First-principles data

Formula  Space group  System  Functional  Remark  Isotropic ⁹¹Zr hyperfine coupling a [MHz]
monoclinic zirconia  P2_1/c, no. 14  hydrogen interstitial adjacent to a lanthanum dopant on a zirconium site, charge -1, spin 1/2, about C1 symmetry, nucleus: Zr with 7 O at 2.06 to 2.28 Å, 3.58 Å from the atom with the most spin  HSE06  hardly checked against measurements for such a metal; this charge is never the stable one; much of the isotropic part may be the PAW potential's error; the isotropic part is numerically unsure by about 3 MHz; the orbital term is left out, and may be large; the isotropic part lacks core polarization  -9.31
HZO  Pc, no. 7  yttrium dopant on a hafnium site adjacent to a fluorine dopant on an oxygen site, polar orthorhombic phase, Hf and Zr in alternate (001) planes, charge +1, spin 1/2, on the O site with 2 Hf and 1 Zr at a mean 2.11 Å, about C1 symmetry, nucleus: Zr with 7 O at 2.09 to 2.26 Å, 2.12 Å from the atom with the most spin  PBEsol on HSE06 geometries  a lower, rearranged state exists; the isotropic part is numerically unsure by about 3 MHz; the isotropic part lacks core polarization  7.97